monoclinic SnGeO<sub>2</sub> [Pc]
functional: rev-vdW-DF2
GeO–SnO mixing energy (Pca21 endmembers as reference): -10.46 meV atom⁻¹

triclinic SnGe<sub>3</sub>O<sub>4</sub> [P1]
functional: r²SCANh
remark: doubtful: it includes the strain energy of another functional's geometry
GeO–SnO mixing energy (Pca21 endmembers as reference): -8.032 meV atom⁻¹